Within DFT (r2SCAN), CoNi2CuAl4 [Pmmm] is found to have a volume of 11.9 Å³ per atom.